DFT results

When Ca₄MgTe₅ (R3̄m) is calculated with PET-OMat-S+D3(BJ) (machine-learned potential), the softest optical mode frequency at q = 0 (negative if unstable) is 46.65 cm^-1. We ran PET-OMat-S (machine-learned potential) on a sheet of TaSSe (+1% uniaxial strain along the shortest lattice vector) and found that its softest optical mode frequency at q = 0 (negative if unstable) is 156.2 cm^-1. When MnFe5Ni (R3m) is calculated with MACE-MPA-0 (machine-learned potential), the softest optical mode frequency at q = 0 (negative if unstable) is 44.13 cm^-1. We ran DFT-LDA on CBr₃F (Pnma) and found that its softest optical mode frequency at q = 0 (negative if unstable) is 28.53 cm^-1. When Pb₂SnZnS₄ (Pm) is calculated with PET-OMAD-S (machine-learned potential), the softest optical mode frequency at q = 0 (negative if unstable) is 18.29 cm^-1. We ran MACE-MPA-0 (machine-learned potential) on Cu₆NbVTe₈ (P4̄m2) and found that its softest optical mode frequency at q = 0 (negative if unstable) is 40.84 cm^-1. We ran EAM (force field) on TaPt7 (C2/m) and found that its softest optical mode frequency at q = 0 (negative if unstable) is 53.38 cm^-1. When Co2Cu (P-3m1) is calculated with EAM (force field), the softest optical mode frequency at q = 0 (negative if unstable) is 102.8 cm^-1. When Cs₂NbVS₄ (P6̄m2) is calculated with GGA-PBEsol, the softest optical mode frequency at q = 0 (negative if unstable) is 46.49 cm^-1. We ran HSE06 hybrid DFT on ZrAgSn (P6̄2m) and found that its softest optical mode frequency at q = 0 (negative if unstable) is -61.62 cm^-1. We ran SevenNet-l3i5 (machine-learned potential) on Pd₅CuP (P4/mmm) and found that its softest optical mode frequency at q = 0 (negative if unstable) is 73.19 cm^-1. We ran GGA-PBEsol on CaLa₂CoO₆ (R3̄) and found that its softest optical mode frequency at q = 0 (negative if unstable) is 99.74 cm^-1. We ran PET-OMat-S+D3(BJ) (machine-learned potential) on C₆H₁₁F₆N₂P (P2₁/c) and found that its softest optical mode frequency at q = 0 (negative if unstable) is 36.59 cm^-1. We ran GGA-PBEsol on TiCuPtAl (F4̄3m) and found that its softest optical mode frequency at q = 0 (negative if unstable) is 95.24 cm^-1. When CaMg₅As₄ (P3̄m1) is calculated with PET-MAD-S 1.6 (machine-learned potential), the softest optical mode frequency at q = 0 (negative if unstable) is 61.84 cm^-1. We ran PET-OMat-S (machine-learned potential) on Sr₂Cr₃O₅ (Cmmm) and found that its softest optical mode frequency at q = 0 (negative if unstable) is 59.48 cm^-1. We ran EAM (force field) on Fe₃Co₄Ni₅ (P4/mmm) and found that its softest optical mode frequency at q = 0 (negative if unstable) is 105.3 cm^-1. When HfCu₂Zn (P4/mmm) is calculated with MACE-MPA-0 (machine-learned potential), the softest optical mode frequency at q = 0 (negative if unstable) is 81.46 cm^-1. We ran PET-OMat-S (machine-learned potential) on Ni5Pd (P4/mmm) and found that its softest optical mode frequency at q = 0 (negative if unstable) is 96.46 cm^-1. We ran GGA-PBEsol on La₂Lu₂Ge₂O (I4/mmm) and found that its softest optical mode frequency at q = 0 (negative if unstable) is 73.91 cm^-1. We ran PET-OMAD-S (machine-learned potential) on SnCd₅SeTe₅ (Cm) and found that its softest optical mode frequency at q = 0 (negative if unstable) is 31.29 cm^-1. When AgHg₂InS₄ (Pmn2₁) is calculated with MACE-MPA-0+D3(BJ) (machine-learned potential), the softest optical mode frequency at q = 0 (negative if unstable) is 18.50 cm^-1. When In6BSb7 (R3) is calculated with GGA-PBEsol, the softest optical mode frequency at q = 0 (negative if unstable) is 43.41 cm^-1. When Ag₃BiSe₄ (I4̄2m) is calculated with PET-OMat-S (machine-learned potential), the softest optical mode frequency at q = 0 (negative if unstable) is 34.37 cm^-1.